Simulation summary

formula & case & theory & remark & min(a_pc, b_pc, c_pc) [Å] & intermediate pseudocubic lattice parameter [Å] & long-axis lattice parameter of the pseudocubic cell [Å] \\
\hline
non-polar orthorhombic (Pbcn) HfO2 with Zr on 75% of the cation sites, with the dopants filling adjacent cation planes in turn, normal to the polar phase's c axis & unstrained Zr24Hf8O64 supercell & DFT (PBEsol) & - & 4.966 & 5.198 & 5.684 \\
co-substituted antipolar Pbca-ZrO2 with Sc at a cation fraction of 6.25% and F at an anion fraction of 3.12% & stress-free, Zr30Sc2O62F2 SQS supercell, one configuration & DFT (PBEsol) & not checked against measurements & 5.020 & 5.076 & 5.244 \\